Simulation summary

r2SCAN ΔSCF on r2SCAN+rVV10 geometries predicts that a Mo atom (bonded to 2 O and 2 Cl, and to 2 C of the surface) of intact adsorbed MoO2Cl2 on bare diamond(100), with symmetric dimers (2×1) (coverage 0.99 per nm²) (remark: not checked against measurements; partly dissociated, with a bond stretched by over 18%; less sure for a transition metal in a compound) has an initial-state Mo 3d5/2 binding-energy shift vs. Mo bound to 2 O and 2 Cl in MoO2Cl2(g) of -0.59 eV.